compound	symmetry	case	theory	remark	result
rhombohedral Pb3Ba	R-3m	geometry optimized at the r²SCAN level	PBEsol + Boltzmann transport with a constant relaxation time	the same calculation in r2SCAN missed its lab check on Hall coefficients for a constant mean free path; so anisotropic that a polycrystal's value can lie far from the mean	ordinary low-field Hall coefficient R_H for B ∥ a at 295 K (negative for electrons) 4.27 ×10⁻¹⁰ m³/C; weak-field ordinary Hall constant at 295 K for a c-axis field (positive if hole-like) 0.784 ×10⁻¹⁰ m³/C; ordinary Hall coefficient R_0 in the weak-field limit at 295 K, averaged over directions (negative for electron-like carriers) 3.11 ×10⁻¹⁰ m³/C
amorphous In-Ga-Zn-O (In:Ga:Zn = 2:3:1)	-	O atom (bonded to 2 In, 1 Ga and 1 Zn; 2.75 Å from the defect) at interstitial H (charge -1; as H on metal; nearest metals Ga at 1.6 Å, In at 2.2 Å, Ga at 3.0 Å, Zn at 3.0 Å and Ga at 3.3 Å)	r2SCAN	such values missed their lab check; a learned potential made the glass; usually not the lowest form at this charge; includes a lasting rearrangement of the glass; the sign means little, as η is near 1	C_Q(¹⁷O) -2.43 MHz; EFG asymmetry parameter η 0.94
clean W(110)	-	surface W atom (bonded to H and 10 W, and to Si of the adsorbate; level with the adsorbate-free surface's top heavy atom; one of 3 alike) beside the adsorbed product of the step SiH4 → SiH3* + H*, surface concentration Γ = 0.88 nm⁻²	r2SCAN ΔSCF on r2SCAN+rVV10 geometries	its lab check passed, but had no case like this; the product may have lower forms	binding energy E_b of the tungsten 4f7/2 level with respect to the Fermi energy after calibration to one experimental line 31.10 eV; W 4f7/2 binding energy shift relative to the substrate peak -0.29 eV; initial-state term of ΔE_B(W 4f7/2) relative to the substrate line -0.18 eV; W 4f7/2 final-state shift vs. the substrate line -0.11 eV
ZrO2	P42/nmc	As on Zr's site	HSE06	-	nearest-neighbor As-O distance (charge state +1) 1.71 Å; magnitude of the As displacement from its lattice site for defect charge +1 0.00 Å; nearest-neighbor As-O distance (charge state -1) 1.81 Å; magnitude of the As displacement from its lattice site for defect charge -1 0.51 Å
shandite-type Pb2Rh3Se2	-	geometry optimized at the r²SCAN level	HSE06 + Boltzmann transport with a constant relaxation time	the same calculation in r2SCAN missed its lab check on Hall coefficients for a constant mean free path; the mean Hall coefficient's sign depends on the scattering that is assumed	ordinary low-field Hall coefficient R_H for B ∥ a at 295 K (negative for electrons) 9.53 ×10⁻¹⁰ m³/C; weak-field ordinary Hall constant at 295 K for a c-axis field (positive if hole-like) 6.68 ×10⁻¹⁰ m³/C; ordinary Hall coefficient R_0 in the weak-field limit at 295 K, averaged over directions (negative for electron-like carriers) 8.58 ×10⁻¹⁰ m³/C
cubic Pt	Fm-3m	germanium on a platinum site at a coherent twin boundary (CTB) on (111)	r2SCAN	-	net atomic charge of Ge from Bader analysis, site nearest the fault plane 0.81 e; shortest interatomic distance from Ge at the site adjacent to the fault plane (closest site) 2.762 Å; net atomic charge of Ge from Bader analysis, far from the fault 0.83 e; nearest-neighbor distance of Ge far from the fault 2.75 Å; V_rel (far from the fault) -0.7 Å³
sapphire (Al2O3)	-	Ni_i, most stable configuration of each charge state	HSE06	not checked against measurements	(+1/0) CTL above the VBM 6.22 eV; shift per unit pressure of the (+1/0) defect level measured from the valence band edge, E_T − E_V 9 meV/GPa; pressure coefficient of E_C − ε(+1/0) 42 meV/GPa
hexagonal Zr	P63/mmc	Ta replacing Zr at the I_2 fault, (0001) plane,	r2SCAN	-	shortest interatomic distance from Ta at the site adjacent to the fault plane (closest site) 3.128 Å; nearest-neighbor distance of Ta far from the fault 3.131 Å; V_rel (far from the fault) -6.1 Å³